Computed values

formula & case & method & remark & result \\
\hline
Si–N bond cleavage by aqueous H2F3⁻ in the silicon nitride cluster model Si(NHSiH3)(OH)2-NHSiH3 & plus 3 explicit H2O, etchant conc. 1 M, proceeding associatively & LC-ωPBE-D3(BJ)/SMD//B3LYP-D4 & this method missed its lab check; ωB97M-V's Si-N barriers are far below those from measured etch rates & free energy of activation ΔG_act (25 °C, max. rise from reactants or any prior minimum) 57.8 kJ/mol; per-bond log10 TST rate (rate in s⁻¹) for 1 M etchant at T = 25 °C 2.7 \\
aqueous cleavage of the Si-Si bond of SiH2-SiH2 in the ring SiH2(SiH2)5 (a cluster model of amorphous silicon) by HF & plus 3 explicit H2O, etchant conc. 1 M, proceeding associatively & r2SCAN-D4/SMD//B3LYP-D4 & this method missed its lab check & free energy of activation ΔG_act (25 °C, max. rise from reactants or any prior minimum) 100.5 kJ/mol; per-bond log10 TST rate (rate in s⁻¹) for 1 M etchant at T = 25 °C -4.8 \\
aqueous-phase H2O + SiH3-SiH3 step cleaving the Si-Si bond (cluster representation of silicon) & associative route in pure H₂O, 4 explicit waters in addition to the reactants & ωB97M-V/SMD//B3LYP-D4 & this method missed its lab check & free energy of activation ΔG_act (25 °C, max. rise from reactants or any prior minimum) 127.1 kJ/mol; decadic logarithm of the Eyring–Polanyi rate per bond in s⁻¹ at 25 °C in neat water -9.5 \\
the aqueous cleavage of the Ga-N bond of GaCl2(H2O)-NH2 (a cluster model of GaN) by HF & 3 further explicit waters, etchant at 1 mol/L, a path on which the metal first binds the new group & PBE0-D3(BJ)/SMD//B3LYP-D4 & this method missed its lab check; the metal has fewer neighbors than in many solids, so may react far more easily than its film; the metal may hold too few waters; ωB97M-V's barriers on metals are below measured ones & free energy of activation ΔG_act (25 °C, max. rise from reactants or any prior minimum) 43.3 kJ/mol; per-bond log10 TST rate (rate in s⁻¹) for 1 M etchant at T = 25 °C 5.2 \\